| formula | space group | theory | remark | result |
|---|---|---|---|---|
| Rh(001) on fluorite-structured CeO₂(110) | - | r2SCAN+rVV10 | - | equilibrium interfacial distance d0 2.11 Å |
| KNdTe₂(10-14)/Si(110) heterojunction | - | r2SCAN+rVV10 with HSE06 band edges | 4f levels left out | VBO (KNdTe₂ − Si) -0.0503 eV; CBO (KNdTe₂ − Si) 0.423 eV |
| Ir(001) on PbWO4(001) (scheelite structure) | - | r2SCAN+rVV10 | this method failed a lab check: a work of adhesion's change between two substrates | interface separation energy 1.12 J/m2; adhesion work (no more than twice the surface energy of the metal) 1.12 J/m2; equilibrium contact angle 133 deg |
| LuMo on a ZrO₂ substrate | - | r²SCAN | a learned potential made the glass; this method failed a lab check: effective work function on HfO₂ | effective work function (EWF) 3.56 eV |
| Ir(110) deposited on RuO₂(100), fit 2 | - | r2SCAN+rVV10 | - | work of separation per unit area 2.87 J/m2; d_min (film–substrate) 1.96 Å; contact potential difference -0.742 eV |
| Au(111) contact on KAs(010), fit 2 | - | r2SCAN+rVV10 with HSE06 band edges | this method failed a lab check: a barrier's change between two metals on one substrate | barrier height ΦBn 1.13 eV; barrier height ΦBp 0.215 eV |
| I4/mmm HfH2(101) on Pca21 ZrO2(100) | - | r2SCAN+rVV10 | - | d_min (film–substrate) 2.09 Å; interface dipole potential step ΔV -0.506 eV |
| GeH on GaSe | - | r2SCAN+rVV10 with HSE06 band edges | - | CBO (GeH − GaSe) 0.189 eV |
| NaInS₂(10-14) deposited on MoO₃(100) | - | r2SCAN+rVV10 | - | work of separation per unit area 0.432 J/m2; d_min (film–substrate) 2.35 Å; interface dipole potential step ΔV -0.780 eV |
| LiBaAlF₆ | P2₁/c | r²SCAN | - | crystallographic density Dx 4.12 g/cm3; E_hull (compound itself excluded from the hull) -2 meV/atom; cohesive energy per atom 5.26 eV atom⁻¹ |
| R-3c Ga2O3(10-11) on F-43m BeS(100), fit 2 | - | r2SCAN+rVV10 | - | work of separation per unit area 1.47 J/m2; d_min (film–substrate) 1.51 Å; interface dipole potential step ΔV -0.383 eV |
| SrSb₂O₆(11-20)/La₂O₂Se(0001) heterojunction | - | r2SCAN+rVV10 with HSE06 band edges | - | VBO (SrSb₂O₆ − La₂O₂Se) -2.64 eV; CBO (SrSb₂O₆ − La₂O₂Se) -1.05 eV |
| VRh₂ | Cmcm | r²SCAN | - | computed band gap 0.00 eV |
| C2/c ZrMo2O8(11-1) on C2/m Lu2Si2O7(110) | - | r2SCAN+rVV10 | - | work of separation per unit area 1.75 J/m2; d_min (film–substrate) 2.15 Å; interface dipole potential step ΔV 0.574 eV |
| Bi(01-15) deposited on LaAsTe(101) | - | r2SCAN+rVV10 | this method failed a lab check: work of separation | work of separation per unit area 0.393 J/m2 |
| Al0.8125Ga0.1875As/Al0.125Ga0.875As on GaAs(001) | - | HSE06 with spin–orbit coupling | - | CBO (Al₀.₁₂₅Ga₀.₈₇₅As − Al₀.₈₁₂₅Ga₀.₁₈₇₅As) -0.126 eV; VBO (Al₀.₈₁₂₅Ga₀.₁₈₇₅As − Al₀.₁₂₅Ga₀.₈₇₅As) -0.402 eV; computed energy gap of Al₀.₈₁₂₅Ga₀.₁₈₇₅As 1.97 eV; computed energy gap of Al₀.₁₂₅Ga₀.₈₇₅As 1.44 eV |